arsenopyrite-type RhSb2, (001) slab, d_slab = 9.0 Å / PBEsol / electron work function 4.58 eV
Ge2Pt2Zn, film with its surfaces parallel to the (11-20) planes, approximately 9 Å thick, indexed in the ordered unit cell, with Ag on the outermost Pt sites / HISS / electron work function 4.39 eV
HfN3NbTi (P3m1, no. 156), (11-20) slab, d_slab = 4.6 Å / r2SCAN / electron work function 3.46 eV
AsCaPt (P-6m2, no. 187), (11-20) slab, d_slab = 6.3 Å / SG4 / electron work function 3.49 eV
BiIn (I4/m, no. 87), (110) slab, d_slab = 8.5 Å / LDA / electron work function 4.41 eV
YRh2Sn (I4/mmm), (100) surface, 11.1 Å film / PBEsol / electron work function 3.69 eV
CuAu5Sn4 (I4), (110) surface, 5.9 Å film / PBEsol / electron work function 4.39 eV
Al5Cu2 (I4/mmm, no. 139), (101) slab, d_slab = 8.3 Å / GAM / electron work function 3.95 eV